Relaxed structures from a DFT study of the Al vacancy at the As core of the 90° Shockley partial in AlAs (F-43m)

They can include metastable forms and reference structures, such as a clean host or a free molecule. Learned potentials proposed many of the starting structures, and made any amorphous part.

The defect in the dipole's cell (Al287As288, charge -2, net moment 1 μB), relaxed in r2SCAN:
575
Lattice="19.6482 -19.728 0.0167 22.0094 19.728 -0.0284 0 0 16.0645" pbc="T T T"
As 10.987 -10.274 0.016
As 17.971 -10.282 0.005
As 24.903 -10.247 0.004
Al 20.293 -9.455 0.005
As 20.344 -6.991 0.008
As 27.248 -6.984 0.007
Al 15.717 -6.154 0.002
Al 22.668 -6.157 0.006
Al 29.562 -6.167 0.023
Al 8.61 -6.133 0.01
As 8.52 -3.672 0.005
As 15.85 -3.693 0.001
As 22.806 -3.697 0.006
As 29.658 -3.714 0.019
Al 18.216 -2.874 0.008
As 18.565 -0.429 0.014
Al 1.08 0.414 0
Al 20.899 0.417 -0.004
As 21.195 2.869 0.003
Al 30.666 3.622 -0.011
Al 23.533 3.704 -0.001
Al 16.693 3.755 0.002
As 30.635 6.128 0.042
As 16.756 6.194 0.01
As 23.639 6.167 0.002
Al 32.975 6.948 -0.016
Al 19.056 6.997 0.003
Al 25.975 6.98 0.004
As 12.155 9.429 -0.008
As 19.069 9.445 0.008
As 26.001 9.451 -0.001
Al 14.461 10.225 0.03
Al 21.369 10.279 -0.004
Al 28.328 10.278 0.009
As 21.322 12.738 -0.01
As 28.297 12.748 -0.011
Al 16.717 13.488 -0.003
Al 23.626 13.564 -0.016
As 3.427 -0.419 0.054
As 14.431 12.657 0.072
Al 31.982 -2.887 0.229
Al 13.974 0.615 0.253
As 32.573 -0.495 0.655
Al 11.63 0.637 1.322
As 34.785 -0.641 1.787
As 12.251 -3.565 1.867
As 28.869 -0.457 1.948
Al 24.383 0.424 1.944
Al 39.273 0.413 1.931
As 10.974 2.957 1.902
Al 6.491 3.754 1.944
As 16.95 -16.855 1.991
Al 19.257 -16.026 2.004
As 19.161 -13.564 2.009
As 26.068 -13.529 1.994
Al 14.454 -12.784 2.007
Al 21.469 -12.738 2.009
As 14.47 -10.29 2.009
As 21.45 -10.278 2.01
As 28.338 -10.268 2
Al 16.804 -9.459 2.014
Al 30.655 -9.505 2.011
Al 9.829 -9.414 2.026
Al 23.757 -9.443 2.012
As 30.648 -7.08 2.017
As 16.857 -6.985 2.021
As 23.798 -6.989 2.012
As 9.843 -6.912 2.016
Al 19.197 -6.166 2.017
Al 26.111 -6.169 2.008
Al 12.19 -6.063 1.956
As 5.024 -3.674 2.016
As 19.337 -3.702 2.024
As 26.217 -3.713 2.004
Al 35.153 -3.052 2.02
Al 21.684 -2.863 2.01
Al 28.533 -2.907 2.004
Al 7.351 -2.825 2.043
Al 14.701 -2.828 1.993
As 22.021 -0.414 2
Al 4.615 0.429 2.032
As 4.229 2.875 1.992
As 17.76 2.863 2.015
As 24.694 2.876 2.001
Al 34.153 3.534 1.985
Al 20.072 3.696 2.015
Al 27.075 3.67 1.995
Al 13.243 3.815 1.964
As 27.141 6.148 2.012
As 34.136 6.058 1.988
As 13.297 6.242 2.006
As 20.179 6.155 2.013
Al 8.712 7.026 1.954
Al 15.611 6.993 2.017
Al 22.492 6.992 2.01
Al 29.49 6.962 2.044
As 15.615 9.429 2.035
As 22.522 9.456 2.007
As 29.51 9.456 2.022
Al 17.912 10.252 2.016
Al 24.84 10.283 2.005
As 17.869 12.698 2.015
As 24.808 12.751 1.996
Al 20.152 13.551 1.997
Al 27.126 13.586 1.998
As 20.034 16.006 1.976
Al 22.313 16.85 1.974
As 21.971 19.304 1.969
Al 32.944 -6.292 2.121
As 7.011 -0.366 2.125
As 15.224 -0.423 2.091
Al 17.521 0.405 2.053
As 31.733 2.769 2.116
As 32.895 -3.875 2.252
Al 31.17 0.331 2.429
As 11.656 -0.364 3.676
Al 11.165 -2.779 3.933
As 38.129 -0.428 3.921
Al 27.734 0.411 3.904
Al 35.736 0.39 3.861
Al 9.896 3.816 3.926
As 20.434 -16.851 4.01
Al 22.729 -16.018 4.015
As 15.666 -13.577 4.013
As 22.624 -13.564 4.017
Al 17.987 -12.75 4.016
Al 24.92 -12.736 4.012
As 10.989 -10.286 4.029
As 17.976 -10.283 4.018
As 24.887 -10.287 4.017
Al 20.297 -9.458 4.018
Al 27.191 -9.479 4.011
Al 13.311 -9.415 4.009
As 20.349 -6.997 4.02
As 27.194 -7.045 4.019
As 13.338 -6.916 3.992
Al 29.513 -6.316 4.025
Al 22.668 -6.16 4.018
Al 15.7 -6.133 4.028
Al 8.68 -6.039 4.027
As 29.499 -3.903 4.012
As 36.291 -3.79 4.05
As 15.805 -3.663 4.04
As 22.801 -3.703 4.016
As 8.701 -3.518 4.026
Al 3.789 -2.874 4.014
Al 18.194 -2.861 4.03
Al 25.128 -2.873 4.009
As 3.447 -0.419 4.005
As 25.415 -0.419 3.989
Al 1.108 0.421 3.982
Al 20.922 0.415 4.037
As 28.215 2.843 4.037
As 35.435 2.842 3.988
As 14.307 2.873 3.968
As 21.209 2.868 4.019
As 7.6 3.026 3.995
Al 16.622 3.685 4.013
Al 23.546 3.702 4.01
Al 37.767 3.68 3.971
As 16.719 6.141 4.025
As 9.86 6.248 3.962
As 23.649 6.17 4.015
Al 32.988 6.938 4.003
Al 12.162 7.032 4.01
Al 19.028 6.966 4.018
Al 25.984 6.991 4.014
As 19.056 9.42 4.019
As 12.151 9.461 4.021
As 26.021 9.47 4.011
Al 21.357 10.267 4.013
Al 28.352 10.314 4.019
As 21.316 12.727 4.004
As 28.353 12.806 4.004
Al 16.726 13.493 4.034
Al 23.619 13.558 3.999
As 23.499 16.018 3.983
Al 18.877 16.848 3.981
As 18.57 -0.417 4.089
Al 14.025 0.414 4.051
Al 30.639 3.605 4.122
As 30.644 6.103 4.075
Al 14.47 10.214 4.051
As 14.451 12.64 4.093
Al 7.942 0.631 4.176
Al 31.721 -3.027 4.25
As 31.189 -0.62 4.804
Al 10.49 0.643 5.55
As 28.885 -0.608 5.811
As 34.819 -0.486 5.921
Al 39.301 0.416 5.926
As 16.949 -16.855 6.015
Al 19.263 -16.03 6.021
As 19.158 -13.567 6.027
As 26.066 -13.52 6.032
Al 14.5 -12.739 6.025
Al 21.468 -12.744 6.028
As 14.488 -10.26 6.015
As 21.443 -10.284 6.029
As 28.341 -10.265 6.022
Al 23.75 -9.454 6.024
Al 30.653 -9.485 6.049
Al 9.83 -9.422 6.038
Al 16.821 -9.449 6.025
As 16.871 -6.983 6.023
As 23.782 -7.002 6.029
As 9.841 -6.92 6.035
Al 19.209 -6.165 6.028
Al 26.095 -6.202 6.031
Al 12.188 -6.075 6.019
As 26.172 -3.755 6.032
As 5.012 -3.69 6.016
As 19.35 -3.707 6.026
As 12.245 -3.576 6.016
Al 28.489 -3.026 6.02
Al 21.695 -2.868 6.029
Al 35.127 -2.948 6.032
Al 7.335 -2.843 6.02
As 22.046 -0.421 6.036
Al 4.509 0.431 6.026
Al 24.377 0.433 6.02
As 4.223 2.885 6.011
As 17.739 2.86 6.024
As 24.684 2.885 6.027
As 10.966 2.99 5.952
Al 13.286 3.745 5.995
Al 20.063 3.687 6.02
Al 27.049 3.693 6.027
Al 34.272 3.671 6.041
Al 6.489 3.764 6.038
As 20.173 6.148 6.024
As 34.189 6.147 6.019
As 13.287 6.189 6.01
As 27.134 6.164 6.03
Al 8.715 7.024 5.986
Al 15.599 6.974 6.036
Al 22.488 6.985 6.019
As 22.52 9.449 6.019
As 29.508 9.459 6.032
Al 17.913 10.232 6.03
Al 24.838 10.276 6.016
As 17.883 12.677 6.029
As 24.803 12.743 6.006
Al 20.16 13.551 6.012
Al 27.12 13.575 6.004
As 20.045 16.011 5.992
Al 22.327 16.856 5.992
As 22.015 19.315 5.966
As 30.645 -7.053 6.059
Al 32.951 -6.286 6.113
Al 14.665 -2.801 6.064
As 6.831 -0.41 6.083
Al 17.366 0.415 6.074
Al 29.483 6.969 6.062
As 15.611 9.415 6.057
As 32.907 -3.854 6.195
As 14.96 -0.348 6.179
As 31.939 2.823 6.17
Al 32.598 0.435 6.499
As 10.202 -0.424 7.748
Al 10.848 -2.82 7.942
Al 35.954 0.384 7.892
As 20.431 -16.853 8.031
Al 22.724 -16.02 8.039
As 15.671 -13.566 8.039
As 22.63 -13.559 8.035
Al 17.992 -12.742 8.04
Al 24.917 -12.694 8.031
As 17.976 -10.274 8.039
As 24.901 -10.247 8.033
Al 20.298 -9.452 8.039
Al 13.321 -9.44 8.031
Al 27.212 -9.439 8.031
As 13.367 -6.958 8.007
As 20.347 -6.988 8.042
As 27.239 -6.99 8.042
Al 15.719 -6.154 8.032
Al 22.67 -6.157 8.041
Al 8.612 -6.138 8.046
As 36.283 -3.805 8.018
As 8.522 -3.675 8.05
As 15.854 -3.693 8.028
As 22.808 -3.695 8.041
Al 3.817 -2.863 8.038
Al 18.22 -2.873 8.037
Al 25.14 -2.858 8.041
As 18.576 -0.429 8.027
As 25.577 -0.414 7.976
As 38.272 -0.438 7.963
Al 1.12 0.42 8.023
Al 20.906 0.417 8.021
Al 27.984 0.411 7.965
As 35.462 2.823 8.045
As 7.623 2.895 8.022
As 21.195 2.87 8.031
As 28.25 2.859 8.016
As 14.405 3.015 8.026
Al 23.532 3.708 8.031
Al 37.78 3.692 8.015
Al 9.872 3.8 7.987
Al 16.694 3.758 8.038
As 9.852 6.232 7.992
As 16.756 6.196 8.045
As 23.635 6.17 8.032
Al 32.988 6.949 8.04
Al 12.163 7.001 8.022
Al 19.058 6.996 8.036
Al 25.97 6.985 8.037
As 12.156 9.434 8.029
As 19.073 9.443 8.038
As 25.999 9.454 8.029
Al 21.372 10.28 8.029
Al 28.325 10.285 8.033
As 21.33 12.739 8.021
As 28.296 12.754 8.019
Al 16.724 13.482 8.028
Al 23.633 13.568 8.017
As 23.521 16.029 8.001
Al 18.883 16.827 8.003
As 10.988 -10.276 8.052
Al 29.552 -6.192 8.066
As 29.619 -3.733 8.069
As 3.48 -0.409 8.071
Al 7.925 0.433 8.1
As 30.65 6.106 8.067
Al 14.462 10.228 8.065
As 14.432 12.666 8.111
Al 30.66 3.606 8.158
Al 31.948 -3.003 8.278
Al 13.983 0.616 8.293
As 32.486 -0.596 8.793
Al 11.667 0.622 9.419
As 34.793 -0.625 9.788
As 12.265 -3.58 9.897
As 16.963 -16.85 10.045
Al 19.269 -16.022 10.044
As 19.166 -13.561 10.045
As 26.062 -13.513 10.025
Al 21.474 -12.736 10.044
As 14.472 -10.286 10.045
As 21.452 -10.276 10.044
As 28.339 -10.261 10.036
Al 16.806 -9.456 10.049
Al 23.759 -9.441 10.046
As 23.8 -6.986 10.047
Al 26.113 -6.166 10.05
Al 12.194 -6.071 9.986
As 26.223 -3.711 10.048
Al 35.148 -3.056 10.046
Al 21.686 -2.861 10.047
Al 14.712 -2.82 10.022
As 28.911 -0.462 10.021
As 22.029 -0.411 10.028
Al 24.394 0.425 9.988
Al 39.32 0.424 9.993
As 4.218 2.875 10.028
As 10.97 2.942 9.965
As 17.77 2.865 10.045
As 24.695 2.879 10.027
Al 20.078 3.699 10.046
Al 6.472 3.771 10.007
Al 13.239 3.807 10.012
As 34.142 6.063 10.039
As 13.297 6.237 10.044
As 20.182 6.158 10.045
As 27.139 6.154 10.036
Al 8.709 7.033 10
Al 22.495 6.995 10.044
As 22.525 9.458 10.039
As 29.508 9.469 10.038
Al 17.914 10.247 10.046
Al 24.842 10.287 10.038
As 17.875 12.692 10.041
As 24.811 12.754 10.03
Al 20.158 13.546 10.03
Al 27.129 13.592 10.033
As 20.046 16.002 10.011
Al 22.324 16.849 10.007
As 22.007 19.305 9.992
Al 14.46 -12.78 10.053
Al 30.655 -9.499 10.051
Al 9.829 -9.407 10.063
As 30.649 -7.073 10.061
As 16.858 -6.981 10.054
As 9.844 -6.907 10.052
Al 19.199 -6.163 10.051
As 5.031 -3.669 10.055
As 19.339 -3.699 10.057
Al 28.541 -2.905 10.087
Al 7.353 -2.798 10.091
As 15.274 -0.423 10.101
Al 4.635 0.43 10.083
Al 17.553 0.406 10.071
Al 34.164 3.542 10.078
Al 27.074 3.674 10.051
Al 15.61 6.993 10.053
Al 29.484 6.98 10.066
As 15.615 9.43 10.068
Al 32.943 -6.28 10.164
As 7.014 -0.346 10.212
As 31.75 2.765 10.215
As 32.891 -3.863 10.321
Al 31.182 0.33 10.681
As 11.801 -0.392 11.715
As 38.123 -0.436 11.932
Al 24.92 -12.727 12.049
Al 27.194 -9.464 12.048
Al 13.312 -9.41 12.047
As 13.341 -6.913 12.027
Al 11.199 -2.764 11.962
As 3.433 -0.421 12.037
As 25.435 -0.412 12.023
Al 35.7 0.34 12.008
Al 1.106 0.42 12.024
Al 27.771 0.414 11.993
As 14.326 2.864 12.001
As 21.212 2.87 12.049
As 7.561 3.019 12.028
Al 16.629 3.687 12.044
Al 23.548 3.703 12.043
Al 37.737 3.667 12.021
Al 9.859 3.801 11.989
As 9.856 6.241 11.996
As 23.653 6.171 12.045
Al 12.156 7.029 12.046
Al 25.989 6.995 12.048
As 26.024 9.474 12.042
Al 21.358 10.266 12.047
Al 28.355 10.321 12.048
As 21.315 12.725 12.04
As 28.359 12.813 12.035
Al 23.617 13.556 12.034
As 23.495 16.015 12.02
Al 18.874 16.845 12.009
As 20.431 -16.853 12.051
Al 22.724 -16.019 12.056
As 15.661 -13.585 12.054
As 22.625 -13.563 12.052
Al 17.981 -12.754 12.052
As 10.991 -10.274 12.062
As 17.975 -10.285 12.052
As 24.89 -10.278 12.052
Al 20.297 -9.458 12.052
As 20.349 -6.995 12.054
As 27.207 -7.029 12.056
Al 29.525 -6.277 12.07
Al 22.67 -6.157 12.054
Al 15.7 -6.128 12.061
Al 8.683 -6.013 12.063
As 29.557 -3.867 12.068
As 36.297 -3.804 12.064
As 15.807 -3.658 12.073
As 22.805 -3.699 12.052
As 8.714 -3.491 12.066
Al 3.784 -2.873 12.051
Al 18.195 -2.857 12.062
Al 25.134 -2.863 12.055
As 18.58 -0.414 12.121
Al 14.097 0.394 12.077
Al 20.929 0.416 12.069
As 35.418 2.809 12.061
As 28.226 2.858 12.063
As 16.725 6.143 12.056
As 30.627 6.159 12.081
Al 19.032 6.968 12.051
Al 32.98 6.95 12.055
As 19.057 9.422 12.052
As 12.15 9.458 12.055
Al 14.467 10.219 12.083
As 14.448 12.643 12.13
Al 16.725 13.49 12.056
Al 30.66 3.676 12.248
Al 31.753 -2.864 12.328
Al 8.042 0.621 12.298
As 31.496 -0.466 13.061
Al 10.364 0.614 13.403
As 28.99 -0.566 13.848
As 34.59 -0.556 13.91
As 14.482 -10.267 14.049
As 5.005 -3.701 14.049
Al 28.516 -2.955 14.049
Al 35.143 -2.908 14.041
Al 39.265 0.398 13.966
As 10.981 2.942 13.967
Al 13.27 3.734 14.014
As 34.169 6.109 14.048
As 13.292 6.182 14.037
Al 8.71 7.025 14.012
Al 24.839 10.273 14.05
As 24.799 12.737 14.04
Al 20.152 13.552 14.045
Al 27.117 13.569 14.037
As 20.033 16.01 14.027
Al 22.313 16.854 14.025
As 21.991 19.312 13.998
As 16.938 -16.867 14.051
Al 19.247 -16.035 14.057
As 19.155 -13.571 14.061
As 26.06 -13.517 14.069
Al 14.468 -12.754 14.058
Al 21.464 -12.744 14.061
As 21.444 -10.284 14.062
As 28.339 -10.265 14.054
Al 16.813 -9.452 14.058
Al 30.649 -9.482 14.08
Al 9.829 -9.41 14.07
Al 23.752 -9.449 14.059
As 30.647 -7.056 14.091
As 16.868 -6.984 14.056
As 23.79 -6.996 14.063
As 9.842 -6.91 14.066
Al 32.945 -6.26 14.148
Al 19.205 -6.165 14.061
Al 26.104 -6.184 14.065
Al 12.189 -6.067 14.054
As 19.345 -3.706 14.06
As 26.2 -3.739 14.065
As 12.25 -3.574 14.055
Al 21.69 -2.867 14.061
Al 7.314 -2.812 14.053
Al 14.666 -2.798 14.098
As 6.737 -0.412 14.114
As 22.04 -0.42 14.071
Al 4.463 0.418 14.08
Al 17.381 0.415 14.113
Al 24.375 0.431 14.051
As 31.818 2.698 14.145
As 4.21 2.879 14.05
As 17.746 2.861 14.057
As 24.68 2.885 14.057
Al 34.088 3.594 14.068
Al 20.067 3.688 14.053
Al 27.049 3.691 14.052
Al 6.476 3.766 14.054
As 20.176 6.15 14.058
As 27.136 6.167 14.06
Al 15.598 6.974 14.065
Al 22.492 6.983 14.053
Al 29.485 6.988 14.092
As 15.611 9.414 14.086
As 22.52 9.447 14.053
As 29.506 9.475 14.064
Al 17.911 10.236 14.061
As 17.876 12.679 14.06
As 32.924 -3.853 14.23
As 14.99 -0.351 14.225
As 10.213 -0.406 15.696
Al 35.795 0.316 15.826
Al 27.981 0.408 15.917
As 13.365 -6.953 16.043
As 36.271 -3.81 16.049
Al 10.838 -2.788 15.965
As 25.566 -0.41 16.009
As 38.186 -0.438 15.981
As 35.41 2.784 16.031
As 7.63 2.883 16.029
As 28.241 2.861 16.042
As 14.404 3.012 16.049
Al 37.719 3.665 16.03
Al 9.878 3.789 15.968
As 9.852 6.224 16.013
Al 12.162 6.997 16.042
As 23.508 16.024 16.034
Al 18.859 16.839 16.033
As 20.425 -16.855 16.065
Al 22.717 -16.02 16.068
As 15.656 -13.583 16.064
As 22.628 -13.559 16.069
Al 17.976 -12.752 16.068
Al 24.917 -12.695 16.065
Al 13.316 -9.436 16.061
Al 27.214 -9.433 16.061
Al 3.803 -2.868 16.064
Al 25.137 -2.85 16.059
Al 7.929 0.413 16.06
